Calculated properties

| Crystal | Symmetry | System | Method | Result | expt. |
|---|---|---|---|---|---|
| SrPtSiGe2 | Fmm2, No. 42 | - | SevenNet-l3i5 (machine-learned potential) | highest Gamma-point phonon wavenumber of the calculated cell 314.9 cm⁻¹; mixing energy relative to SrPtGe3 and SrPtSi3 in the I4mm structure 39.21 meV/atom | - |
| Mg2GaAl2 | P2/m | - | r²SCAN | a 4.513 Å; lattice parameter b 2.961 Å; c-axis lattice parameter 7.233 Å; crystal density 3.103 g/cm^3; avg. NN distance rNN 2.797 Å; conventional unit-cell parameter β 107.4 deg | - |
| Sr3P2 (strontium phosphide) | C2/m, No. 12 | - | HSE06 | highest Gamma-point phonon wavenumber of the calculated cell 289.2 cm⁻¹ | - |
| CoPt3 | C2/m, No. 12 | (001) in-plane biaxial strain of +1.2% | MEAM (force field) | strain energy 3.818 meV/atom; ⟨σ∥⟩ (tension positive) 3.519 GPa | - |
| ScPdZnSn | F-43m, No. 216 | - | MS-PBEl | mean atomic volume 17.9 A^3/atom | - |
| Sr2AgAuCu2Si4 | C222, No. 21 | - | HSE12s | mean atomic volume 18.9 A^3/atom | - |
| LaSH | P63/mmc, No. 194 | - | r²SCAN | bulk elastic modulus 83 GPa | - |
| Cd2SSe | P-4m2, No. 115 | - | r²SCAN-L | formation energy per atom -0.74 eV/atom | - |
| Ga3GeCN3 | Pm | - | HSE06 | calculated Eg^dir 3.228 eV | - |
| AsSCl | P3m1, No. 156 | at the lattice parameters of SbSCl | rev-vdW-DF2 | calculated Eg^dir 1.390 eV | - |
| Zr4AuGe | I422, No. 97 | - | PET-OMAD-S (machine-learned potential) | bulk elastic modulus 111 GPa | - |
| ScAl2N3 | I-4m2, No. 119 | -2.25% axial strain along [100] at fixed cross-section | GAM | calculated Eg^dir 2.508 eV | - |
| PbSi2Ge3 | P3m1, No. 156 | - | PBEsol | lowest zone-centre optic mode frequency (negative when imaginary) 21.90 cm⁻¹ | - |
| LaAu4 | I4/mmm, No. 139 | - | mBEEF | formation energy per atom -0.68 eV/atom | - |
| Zn2CoNi | C2/m, No. 12 | - | r²SCAN | mean distance between the zinc site and the 12 closest atoms 2.564 Å | - |
| strontium pyroantimonate weberite | - | -2.4% biaxial (001) strain at constant perpendicular cell length | r²SCAN | strain energy 19.66 meV/atom; ⟨σ∥⟩ (tension positive) -10.20 GPa | - |
| Cd5SSe4 | I4/mmm, No. 139 | - | HSE06 | calculated Eg^dir 1.320 eV | - |
| LaPd2Al | R-3m, No. 166 | - | PET-OMAD-S (machine-learned potential) | bulk elastic modulus 80 GPa | - |
| ZnV4GaC2 | P-6m2 | - | PBEsol | lowest zone-centre optic mode frequency (negative when imaginary) 97.84 cm⁻¹; basal-plane ρe-ph at 300 K 24.27 μΩ-cm; phonon-limited resistivity along the c axis at 300 K 93.28 μΩ-cm; λep 0.240; mean free path le of conduction electrons at 300 K 6.892 nm | - |
| BeZnSeTe | Pmm2, No. 25 | uniaxially strained by +3.6% along [001] | HSE06 | calculated Eg^dir 2.286 eV | - |
| FeNi4 | Immm, No. 71 | - | EAM (force field) | bulk elastic modulus 228 GPa | - |
| Ta3WN4 | P-6m2 | - | r²SCAN-L | formation energy per atom -0.99 eV/atom | - |
| Ti3Mo3Ge2Si | P-62m, No. 189 | - | PBEsol | stiffness matrix element C33 275.2 GPa; stiffness matrix element C44 85.46 GPa; Poisson's ratio νH in the Hill approximation 0.312; vL (polycrystal) 6.334 km/s; isotropic aggregate VS 3.314 km/s; Debye temperature from elastic wave velocities 446.4 K | - |
| Zr5NbN6 | P-6m2, No. 187 | - | SevenNet-l3i5 (machine-learned potential) | stiffness matrix element C44 119.1 GPa; Poisson's ratio νH in the Hill approximation 0.280; vL (polycrystal) 7.588 km/s; isotropic aggregate VS 4.195 km/s; Debye temperature from elastic wave velocities 607.0 K | - |
| AgBSe2 | C2/m, No. 12 | - | r²SCAN | average DOS within approximately ±0.4 eV of the Fermi level 0.290 states/eV per atom; highest Gamma-point phonon wavenumber of the calculated cell 992.8 cm⁻¹ | - |
| TaNbAl6 | P4/mmm | - | PET-OMat-S (machine-learned potential) | formation energy per atom 0.09 eV/atom | - |
| ZrTiZn4 | F-43m | - | r²SCAN+rVV10 | calculated energy gap 0.00 eV | - |
| TiNbVW | F-43m | +1.5% biaxial strain in the (001) plane | WC | average DOS within approximately ±0.2 eV of the Fermi level 1.707 states/eV per atom; mean Fermi velocity ⟨vF⟩ 3.718 10⁵ m/s | - |
| AgCNS | Pnnm | +0.75% biaxial strain in the (001) plane | DD-RSH-CAM | calculated Eg^dir 4.966 eV | - |
| wurtzite SiGe | - | at a pressure of 3 GPa | Tersoff (force field) | mean atomic volume 20.6 A^3/atom | - |
| InMoO4F | C2/m | -3% uniaxial strain along [001] | r²SCAN | static dielectric constant 6.1 | - |
| TiO2 | Pna21 | - | HSE06+BSE | binding energy of the first direct exciton 1.002 eV; excitation energy of the lowest-lying bright excitonic state 3.967 eV; real part of the complex refractive index at 589 nm with excitonic effects 1.939 | TiO2 (anatase, I41/amd): refractive index 2.55 (powder); TiO2 (rutile, P42/mnm): exciton binding energy 4 meV |